Simulation summary

Crystal & Symmetry & Case & Functional & Remark & Result & experiment \\
\hline
GaAs & P63/mmc & - & PET-OMAD-S (machine-learned potential) & - & formation energy -0.02 eV per atom & GaAs (zincblende, F-43m): formation enthalpy = -74 kJ/mol \\
LiSb3O4Cl2 & Amm2 & +1% biaxial strain in the (100) plane & r²SCAN & without LO-TO splitting & highest zone-center phonon frequency 575 cm⁻¹ & - \\
monoclinic AgSn$_2$Bi$_3$ intermetallic & Cc & - & PBEsol & - & density of states within about 0.4 eV of the Fermi level 0.235 states/eV per atom & - \\
B1 CdO & - & +0.8% (001) biaxial strain & LAK & - & computed band gap 0.17 eV & unstrained CdO (rock-salt, Fm-3m): band gap = 0.8 eV (298 K, indirect) \\
TiSb2O6F2 & P-3 & - & r2SCAN+D3(BJ) & - & volume 15.3 Å³ per atom & - \\
rhombohedral ordered Mg$_{0.8}$Zn$_{0.2}$Se & R3m & under an applied pressure of 3 GPa & HSE06 & - & volume 24.4 Å³ per atom & - \\
YAuSn & P63mc & - & PBEsol & without LO-TO splitting & highest zone-center phonon frequency 184 cm⁻¹ & - \\
trigonal Al₄GaInN₆ & P3m1, no. 156 & - & r²SCAN & - & lattice constant a 3.182 Å; lattice constant c 15.57 Å; density 4.579 g/cm³; mean distance to the nearest neighbour 1.911 Å & - \\